Computed values

When TiO2:Bi,F (rutile, 1 Bi_Ti + 1 F_O in 8 f.u.) (space group Cm, lowest-energy configuration sampled, fully relaxed at zero pressure, a ≤ b in the parent rutile frame) is calculated with LDA (remark: not checked against measurements), the cell parameter a is 4.713 Å, the b-axis length is 4.713 Å, the c-axis lattice constant is 2.997 Å, the Vf.u. is 33.22 Å^3 and the largest deviation of α, β or γ from 90° is 3.8 °.

We ran RPBE-D3//r²SCAN+rVV10 on GaMe3 adsorbed on aminated monoclinic HfO2(001), with 3.8 bridging NH2 and 3.8 bridging OH per nm² (molecular adsorption, coverage 0.95 nm⁻²) (remark: not checked against measurements; the surface is metastable, as it has a lower form) and found that its binding energy to the surface (negative if bound) is -0.87 eV.